Simulation summary

cotunnite-type SnCl2 in Pnma by r2SCAN+rVV10 shifted to the HSE06 gap → direct absorption onset at α = 1 μm⁻¹ 4.16 eV, computed offset of the absorption onset above the band gap 0.26 eV, direct absorption onset at α = 10 μm⁻¹ 4.40 eV, direct contribution to the absorption coefficient at 589 nm 0.00 per μm, limiting efficiency of a 0.5-micrometre-thick solar cell based on the direct absorption spectrum 0.0 %
rubidium neodymium thulium oxide (Rb₃NdTm₂O₆) in No. 12 by r2SCAN shifted to the HSE06 gap (remark: 4f levels left out) → direct absorption onset at α = 1 μm⁻¹ 5.14 eV, computed offset of the absorption onset above the band gap 0.15 eV, direct absorption onset at α = 10 μm⁻¹ 5.41 eV, direct contribution to the absorption coefficient at 589 nm 0.00 per μm, limiting efficiency of a 0.5-micrometre-thick solar cell based on the direct absorption spectrum 0.0 %
Ac₂O₆S in No. 15 by r2SCAN shifted to the HSE06 gap → direct absorption onset at α = 1 μm⁻¹ 6.59 eV, computed offset of the absorption onset above the band gap 0.33 eV, direct absorption onset at α = 10 μm⁻¹ 7.50 eV, direct contribution to the absorption coefficient at 589 nm 0.00 per μm, limiting efficiency of a 0.5-micrometre-thick solar cell based on the direct absorption spectrum 0.0 %
BrCs₆H₅ in No. 12 by r2SCAN+rVV10 shifted to the HSE06 gap → direct absorption onset at α = 1 μm⁻¹ 3.84 eV, computed offset of the absorption onset above the band gap 0.02 eV, direct absorption onset at α = 10 μm⁻¹ 4.07 eV, direct contribution to the absorption coefficient at 589 nm 0.00 per μm, limiting efficiency of a 0.5-micrometre-thick solar cell based on the direct absorption spectrum 0.2 %
C₁₃H₁₂F₃NO₂ in No. 4 by r2SCAN+rVV10 shifted to the HSE06 gap → direct absorption onset at α = 1 μm⁻¹ 4.47 eV, computed offset of the absorption onset above the band gap 0.07 eV, direct absorption onset at α = 10 μm⁻¹ 4.50 eV, direct contribution to the absorption coefficient at 589 nm 0.00 per μm, limiting efficiency of a 0.5-micrometre-thick solar cell based on the direct absorption spectrum 0.0 %
K2BrF8 in C2/m by r2SCAN shifted to the HSE06 gap → direct absorption onset at α = 1 μm⁻¹ 4.17 eV, computed offset of the absorption onset above the band gap 0.25 eV, direct absorption onset at α = 10 μm⁻¹ 4.89 eV, direct contribution to the absorption coefficient at 589 nm 0.00 per μm, limiting efficiency of a 0.5-micrometre-thick solar cell based on the direct absorption spectrum 0.0 %
rubidium sodium beryllium chloride (RbNaBeCl₄) in No. 11 by r2SCAN+rVV10 shifted to the HSE06 gap → direct absorption onset at α = 1 μm⁻¹ 6.98 eV, computed offset of the absorption onset above the band gap 0.21 eV, direct absorption onset at α = 10 μm⁻¹ 7.95 eV, direct contribution to the absorption coefficient at 589 nm 0.00 per μm, limiting efficiency of a 0.5-micrometre-thick solar cell based on the direct absorption spectrum 0.0 %
Tutton salt K₂Cu(SeO₄)₂·6H₂O by r2SCAN shifted to the HSE06 gap → direct absorption onset at α = 1 μm⁻¹ 6.27 eV, computed offset of the absorption onset above the band gap 1.67 eV, direct absorption onset at α = 10 μm⁻¹ 8.02 eV, direct contribution to the absorption coefficient at 589 nm 0.00 per μm, limiting efficiency of a 0.5-micrometre-thick solar cell based on the direct absorption spectrum 0.0 %
C15H9I2N in P-1 by r2SCAN+rVV10 shifted to the HSE06 gap → direct absorption onset at α = 1 μm⁻¹ 3.65 eV, computed offset of the absorption onset above the band gap 0.12 eV, direct absorption onset at α = 10 μm⁻¹ 3.88 eV, direct contribution to the absorption coefficient at 589 nm 0.00 per μm, limiting efficiency of a 0.5-micrometre-thick solar cell based on the direct absorption spectrum 0.7 %
Ge₂NaO₆Y in No. 15 by r2SCAN shifted to the HSE06 gap → direct absorption onset at α = 1 μm⁻¹ 5.71 eV, computed offset of the absorption onset above the band gap 0.28 eV, direct absorption onset at α = 10 μm⁻¹ 6.39 eV, direct contribution to the absorption coefficient at 589 nm 0.00 per μm, limiting efficiency of a 0.5-micrometre-thick solar cell based on the direct absorption spectrum 0.0 %
C₂₀H₁₉NO₄S in No. 1 by r2SCAN+rVV10 shifted to the HSE06 gap → direct absorption onset at α = 1 μm⁻¹ 3.40 eV, computed offset of the absorption onset above the band gap 0.04 eV, direct absorption onset at α = 10 μm⁻¹ 4.70 eV, direct contribution to the absorption coefficient at 589 nm 0.00 per μm, limiting efficiency of a 0.5-micrometre-thick solar cell based on the direct absorption spectrum 1.1 %
CCaFKO₃ in No. 187 by r2SCAN shifted to the HSE06 gap → direct absorption onset at α = 1 μm⁻¹ 7.77 eV, computed offset of the absorption onset above the band gap 1.60 eV, direct absorption onset at α = 10 μm⁻¹ 8.73 eV, direct contribution to the absorption coefficient at 589 nm 0.00 per μm, limiting efficiency of a 0.5-micrometre-thick solar cell based on the direct absorption spectrum 0.0 %
C₇H₁₇EuO₁₁ in No. 2 by r2SCAN+rVV10 shifted to the HSE06 gap → direct absorption onset at α = 1 μm⁻¹ 3.17 eV, computed offset of the absorption onset above the band gap 0.00 eV, direct absorption onset at α = 10 μm⁻¹ 3.20 eV, direct contribution to the absorption coefficient at 589 nm 0.00 per μm, limiting efficiency of a 0.5-micrometre-thick solar cell based on the direct absorption spectrum 2.9 %
strontium aluminum sulfide (SrAl₂S₄) in No. 66 by r2SCAN shifted to the HSE06 gap → direct absorption onset at α = 1 μm⁻¹ 5.30 eV, computed offset of the absorption onset above the band gap 0.30 eV, direct absorption onset at α = 10 μm⁻¹ 5.88 eV, direct contribution to the absorption coefficient at 589 nm 0.00 per μm, limiting efficiency of a 0.5-micrometre-thick solar cell based on the direct absorption spectrum 0.0 %
CsLiDy2S4 in Cmcm by r2SCAN+rVV10 shifted to the HSE06 gap (remark: 4f levels left out) → direct absorption onset at α = 1 μm⁻¹ 3.26 eV, computed offset of the absorption onset above the band gap 0.43 eV, direct absorption onset at α = 10 μm⁻¹ 3.87 eV, direct contribution to the absorption coefficient at 589 nm 0.00 per μm, limiting efficiency of a 0.5-micrometre-thick solar cell based on the direct absorption spectrum 2.4 %
BaY2Si2O7F2 in P-1 by r2SCAN shifted to the HSE06 gap → direct absorption onset at α = 1 μm⁻¹ 7.20 eV, computed offset of the absorption onset above the band gap 0.27 eV, direct absorption onset at α = 10 μm⁻¹ 7.86 eV, direct contribution to the absorption coefficient at 589 nm 0.00 per μm, limiting efficiency of a 0.5-micrometre-thick solar cell based on the direct absorption spectrum 0.0 %
Li4SeO5 in C2/c by r2SCAN shifted to the HSE06 gap → direct absorption onset at α = 1 μm⁻¹ 5.50 eV, computed offset of the absorption onset above the band gap 0.69 eV, direct absorption onset at α = 10 μm⁻¹ 5.91 eV, direct contribution to the absorption coefficient at 589 nm 0.00 per μm, limiting efficiency of a 0.5-micrometre-thick solar cell based on the direct absorption spectrum 0.0 %
potassium lead chloride (K₂Pb₃Cl₈) in No. 12 by r2SCAN+rVV10 shifted to the HSE06 gap → direct absorption onset at α = 1 μm⁻¹ 4.69 eV, computed offset of the absorption onset above the band gap 0.34 eV, direct absorption onset at α = 10 μm⁻¹ 5.25 eV, direct contribution to the absorption coefficient at 589 nm 0.00 per μm, limiting efficiency of a 0.5-micrometre-thick solar cell based on the direct absorption spectrum 0.0 %
cesium indium gallium chloride (CsInGa₂Cl₈) in No. 147 by r2SCAN+rVV10 shifted to the HSE06 gap → direct absorption onset at α = 1 μm⁻¹ 4.51 eV, computed offset of the absorption onset above the band gap 0.03 eV, direct absorption onset at α = 10 μm⁻¹ 4.82 eV, direct contribution to the absorption coefficient at 589 nm 0.00 per μm, limiting efficiency of a 0.5-micrometre-thick solar cell based on the direct absorption spectrum 0.0 %
N₂OZr₂ in No. 1 by r2SCAN shifted to the HSE06 gap → direct absorption onset at α = 1 μm⁻¹ 3.38 eV, computed offset of the absorption onset above the band gap 0.55 eV, direct absorption onset at α = 10 μm⁻¹ 3.90 eV, direct contribution to the absorption coefficient at 589 nm 0.00 per μm, limiting efficiency of a 0.5-micrometre-thick solar cell based on the direct absorption spectrum 2.5 %
PrNdO2Br2 in P4mm by r2SCAN+rVV10 shifted to the HSE06 gap (remark: 4f levels left out) → direct absorption onset at α = 1 μm⁻¹ 6.15 eV, computed offset of the absorption onset above the band gap 0.59 eV, direct absorption onset at α = 10 μm⁻¹ 6.25 eV, direct contribution to the absorption coefficient at 589 nm 0.00 per μm, limiting efficiency of a 0.5-micrometre-thick solar cell based on the direct absorption spectrum 0.0 %
rubidium beryllium hydride (Rb₃BeH₅) in No. 140 by r2SCAN shifted to the HSE06 gap → direct absorption onset at α = 1 μm⁻¹ 4.50 eV, computed offset of the absorption onset above the band gap 0.04 eV, direct absorption onset at α = 10 μm⁻¹ 5.73 eV, direct contribution to the absorption coefficient at 589 nm 0.00 per μm, limiting efficiency of a 0.5-micrometre-thick solar cell based on the direct absorption spectrum 0.0 %
manganese scandium indium fluoride (MnScInF₆) in No. 149 by r2SCAN+U shifted to the HSE06 gap → direct absorption onset at α = 1 μm⁻¹ 5.14 eV, computed offset of the absorption onset above the band gap 0.36 eV, direct absorption onset at α = 10 μm⁻¹ 5.19 eV, direct contribution to the absorption coefficient at 589 nm 0.00 per μm, limiting efficiency of a 0.5-micrometre-thick solar cell based on the direct absorption spectrum 0.0 %
cesium lithium gadolinium oxide (CsLiGd₂O₄) in No. 63 by r2SCAN shifted to the HSE06 gap → direct absorption onset at α = 1 μm⁻¹ 5.29 eV, computed offset of the absorption onset above the band gap 0.38 eV, direct absorption onset at α = 10 μm⁻¹ 5.56 eV, direct contribution to the absorption coefficient at 589 nm 0.00 per μm, limiting efficiency of a 0.5-micrometre-thick solar cell based on the direct absorption spectrum 0.0 %